DFT results

When interstitial Ti in diamond cubic Si [Fd-3m] (charge +1, spin 3/2, about Td symmetry, nucleus: Si with 4 Si at 2.33 to 2.36 Å, 4.8 Å from the atom with the most spin, mean of 4 alike) is calculated with r2SCAN on HSE06 geometries (remark: the isotropic part lacks core polarization), the isotropic hyperfine constant a(²⁹Si) is -9.10 MHz and the ²⁹Si dipolar hyperfine coupling T (A∥ = a_iso + 2T) is -0.27 MHz.

When a vacancy of N in beta-Si3N4 [P63/m] (charge -2, spin 1/2, on the N site with 3 Si at a mean 1.74 Å, about Cs symmetry, nucleus: Si with 4 N at 1.70 to 1.75 Å, 3.23 Å from the atom with the most spin) is calculated with HSE06 (remark: the isotropic part lacks core polarization), the isotropic hyperfine constant a(²⁹Si) is -69.1 MHz and the ²⁹Si dipolar hyperfine coupling T (A∥ = a_iso + 2T) is -3.06 MHz.

We ran HSE06 on a pair made of a substitutional Ge impurity at the Si site and a C vacancy in 4H-SiC (4H polytype, charge -1, spin 1/2, on the hexagonal site of C and the hexagonal site of Si, about C1 symmetry, nucleus: Si with 3 C at 1.91 to 2.02 Å and 1 Si at 2.56 Å, 2.96 Å from the atom with the most spin) (remark: the isotropic part lacks core polarization) and found that its isotropic hyperfine constant a(²⁹Si) is 13.9 MHz and its ²⁹Si dipolar hyperfine coupling T (A∥ = a_iso + 2T) is -2.04 MHz.